DFT results

We ran r2SCAN+rVV10 on pseudomorphic Cu on Rh(111) (1 monolayer) (remark: the slab's magnetism may be an artefact) and found that its Φ is 4.81 eV, its shortest bond from the contact layer to a substrate Rh atom is 2.59 angstrom, its atoms-in-molecules (AIM) charge per atom of the first layer is 0.06 e, its magnitude of the Hirshfeld spin population N↑ − N↓ per atom in the top layer is 0.00 Bohr magnetons and its d-band centre of the outermost atomic layer, referenced to the Fermi energy is -2.18 eV.
When the reaction O-H* + Hf(MeCp)2Me(OMe) → O-Hf(MeCp)2Me* + MeOH (Hf(MeCp)2Me(OMe) = methoxo(methyl)bis(methylcyclopentadienyl)hafnium) on a-MoO3 with 4.1 OH/nm² (Mo native oxide model) (in-plane cell area 1.46 nm²) is calculated with optB88-vdW//r2SCAN+rVV10 (remark: not checked against measurements; one patch of a glass that a learned potential made), the overall reaction energy, separated reactants to separated products is -1.21 eV.
When the reaction HCO* → CH* + O* on Mo(110) is calculated with optB88-vdW//rev-vdW-DF2 (remark: not checked against measurements), the reaction energy with each species adsorbed separately is -1.86 eV.
We ran HSE06 (relaxed in HSE06) on F interstitial in amorphous In-Zn-O (In:Zn = 1:1) (fluoride site at q = -1, bond lengths F–Zn 2.04 and 2.11 Å, F–In 2.10 Å, EF at the CBM, referenced to ½F2) (remark: a learned potential made the glass; not checked against measurements; one site in one model) and found that its ΔEf (charge -1) is -3.22 eV.
When Y3NiAl3Ge2 in P-62m (geometry optimized at the r²SCAN level) is calculated with HSE06, the ⟨vF⟩ is 5.21 ×10⁵ m/s.
We ran binary-encounter-Bethe (BEB) theory on Hartree-Fock orbitals with an ωB97M-V threshold on gaseous SiMe3(CH2tBu) (name: trimethyl(neopentyl)silane) (remark: not checked against measurements) and found that its rate coefficient for ionization by electron impact (Maxwell–Boltzmann distribution, k_BT_e = 2 eV) is 3.8e-16 m³/s, its rate coefficient for ionization by electron impact (Maxwell–Boltzmann distribution, k_BT_e = 3 eV) is 3.7e-15 m³/s, its rate coefficient for ionization by electron impact (Maxwell–Boltzmann distribution, k_BT_e = 5 eV) is 2.8e-14 m³/s and its rate coefficient for ionization by electron impact (Maxwell–Boltzmann distribution, k_BT_e = 10 eV) is 1.6e-13 m³/s.
When an O atom (bonded to 1 In and 2 Ga; 3.44 Å from the defect) at interstitial H (charge -1; as a hydroxyl; nearest metals Zn at 2.5 Å, In at 2.7 Å, In at 2.7 Å, In at 2.9 Å and Ga at 3.1 Å) in amorphous multicomponent oxide with In, Ga and Zn cations in a mole ratio of 4:2:3 is calculated with HSE06 on r2SCAN geometries (remark: such values missed their lab check; a learned potential made the glass; it may ionize in a larger cell; metals trap two of the electrons, and in HSE06 such forms are almost never as stable as charge +1), the C_Q (e²qQ/h) of ¹⁷O is 5.25 MHz.
We ran PBEsol on r2SCAN+rVV10 geometries on a free-standing (101) film of 5 cation layers cut from tetragonal (P42/nmc) ZrO2 (indexed on a 3.6 × 3.6 × 5.2 Å cell, 1×2 cell, bare) (remark: not checked against measurements) and found that its E_surf (mean of both faces) is 1.2 J m-2, its energy difference E − Em (m: bulk monoclinic P21/c phase) is 409.4 meV per cation, its bulk energy of the parent phase with respect to monoclinic P21/c bulk is 78.7 meV per cation and its size of the vacuum-level shift from one face to the other is 0.00 eV.
When the dissociative attachment process e + SiHF2 → F⁻ + SiHF in the gas phase is calculated with CCSD(T)//ωB97X-D3(BJ) (remark: not checked against measurements), the minimum energy thermochemically required for the reaction at 0 K is 1.84 eV.
When an O atom (bonded to 2 Ga and 2 Zn; 3.00 Å from the defect) at an O vacancy holding one H (charge +1; as H on metal; the missing O was bonded to 1 In and 3 Ga; nearest metals Ga at 2.0 Å, Ga at 2.3 Å, Ga at 2.4 Å, In at 2.5 Å and Ga at 3.7 Å) in amorphous InGaZnO4 (a-InGaZnO4) is calculated with HSE06 on r2SCAN geometries (remark: such values missed their lab check; a learned potential made the glass), the C_Q (e²qQ/h) of ¹⁷O is -4.64 MHz.
When V_Hf on the Hf/Si-terminated (001) surface of FeB-type HfSi (ideal surface with the energetically preferred termination) is calculated with r2SCAN (remark: not checked against measurements; uses lower magnetic states in which it wasn't relaxed; this ideal face wouldn't be stable in equilibrium), the attempt frequency ν0 (Vineyard) along [010] is 30 THz and the magnitude of the imaginary frequency at the saddle point, along [010] is 1.7 THz.
When gaseous [Be(OiPr)2]2 is calculated with PBE0-D3(BJ), the permanent electric dipole moment is 0.02 D, the E(HOMO) is -7.23 eV, the calculated HOMO-LUMO separation is 6.93 eV, the zero point energy is 1053.9 kJ/mol, the standard-state entropy at 298 K is 676 J/(mol K) and the harmonic wavenumber of the strongest infrared band is 1271 cm⁻¹.
When the first intermediate in the aqueous oxidation of the Ge-Si bond of GeH(SiH3)(OH)-SiH3 (a cluster model of SiGe) by H2O2 (3 further explicit waters, etchant at 1 mol/L, multistep oxidation; at this point: with the bond whole) is calculated with B3LYP-D4/C-PCM, the internuclear distance of the scissile Ge–Si bond to the leaving group is 2.964 angstrom.
We ran optB88-vdW//rev-vdW-DF2 on the reaction Al(C2H5)3Br* → Al(C2H5)2Br* + C2H5* on Al-terminated γ-TiAl(110) (remark: this method puts whole depositions too far uphill) and found that its reaction energy with each species adsorbed separately is -0.35 eV.
We ran HSE06 ΔSCF on r2SCAN+rVV10 geometries on a surface In atom (bonded to 3 F and 3 O; 1.8 Å below the surface's top heavy atom) of fluorinated bixbyite In2O3(111), with 10.1 F per nm² (remark: its lab check passed, but had no case like this; one of several forms of this termination; its calibration, in a metal, may not carry over) and found that its In 3d5/2 photoelectron peak position on a vacuum-referenced binding-energy scale calibrated with one experimental line is 450.69 eV.
When the band of the O-H stretch of hydrogen-bonded OH bonded to Si (the lower in wavenumber of 2 such; one mode per cell) at the reacting site after the step O-H* + O-Hf(C5H5)(NMe2)2* → (O)2Hf(C5H5)(NMe2)* + HNMe2 (earlier: HfCp(NMe2)3 binds at O-H and loses NMe2 as HNMe2) on amorphous SiO2 with 4.1 OH/nm² (1.5 nm² per periodic cell) is calculated with rev-vdW-DF2 (remark: such values missed their lab check in r2SCAN+rVV10; one small patch, and a learned potential made the glass; the product may have lower forms), the wave number (harmonic) is 3047 cm⁻¹.
When gas-phase negative ion formation via e⁻ + RuO2(OH) → RuO(OH)⁻ + O is calculated with r2SCAN-D4//ωB97X-D3(BJ) (remark: not checked against measurements; a ground state's spin is unsure), the minimum energy thermochemically required for the reaction at 0 K is 3.82 eV.
When a C atom (bonded to 3 H and Hf; one of 2 alike) of gaseous bis(cyclopentadienyl)dimethylhafnium (HfCp2Me2) (isolated molecule) is calculated with RPBE ΔSCF on r2SCAN+rVV10 geometries (remark: its lab check passed, but lacked some of these elements), the C 1s photoelectron peak position on a vacuum-referenced binding-energy scale calibrated with one experimental line is 288.41 eV and the C 1s core-level shift with respect to C bound to 4 H atoms in gaseous CH4 is -2.43 eV.
We ran LDA on RP-phase Sr3Ti2O7 co-doped with 2 La at the Sr site and 2 Sc at the Ti site per 2 f.u. (lowest arrangement found, stress-free, space group P-1, the ideal Ruddlesden-Popper cell's axes a ≤ b, single domain at 0 K and fixed strain) (remark: the same calculation in r2SCAN+rVV10 missed its lab check) and found that its lowest principal value of the static dielectric constant κ is 26.9, its intermediate principal value of the static permittivity tensor is 30.9 and its largest principal zero-frequency dielectric constant is 40.3.
When randomly placed Mo atoms on Al sites in Al5Mo in R-3c (6.2 per 100 lattice sites, or 8% of the Al sites, atoms at rest, averaged over directions) is calculated with r2SCAN + Kubo-Greenwood on PBEsol geometries (remark: not checked against measurements; the true value may be far higher, owing to localization), the residual electrical resistivity is 313 micro-ohm cm and the residual resistivity per unit defect concentration is 50 μΩ cm per % of sites.
When an In atom (bonded to 5 O; 2.51 Å from the defect) at interstitial H (charge +1; as a hydroxyl; nearest metals Ga at 2.3 Å, In at 2.5 Å, In at 2.5 Å, Ga at 2.7 Å and Ga at 2.9 Å) in a-InGaO (In:Ga = 1:2) is calculated with LAK on r2SCAN geometries (remark: such values missed their lab check, which had only other elements; a learned potential made the glass), the C_Q (e²qQ/h) of ¹¹⁵In is -276 MHz.
We ran CCSD(T)//ωB97X-D3(BJ) on the Ag⁻ + S channel of DEA to gaseous AgS (remark: not checked against measurements) and found that its minimum energy thermochemically required for the reaction at 0 K is 0.94 eV.
We ran PBE0-D3(BJ)//ωB97X-D3(BJ) on the removal of NH2 from gaseous TaF4(NH2) to leave TaF4 (remark: not checked against measurements) and found that its bond strength (BDE, 0 K) is 4.13 eV.
When the transition structure for gas-phase silyl-group transfer between TiCl4 and Si2H6 to form Ti(SiH3)Cl3 and SiH3Cl (S = 0 pathway) is calculated with ωB97X-D3(BJ), the r(Ti–Cl) for the bond being broken is 2.44 angstrom, the order of the breaking titanium-chlorine bond from Mayer analysis is 0.61, the breaking Si-Si bond distance is 2.63 angstrom, the Mayer BO (Si-Si, breaking) is 0.43, the r_Ti–Si (forming bond) is 2.56 angstrom and the Mayer bond order between the bond-forming Ti and Si atoms is 0.72.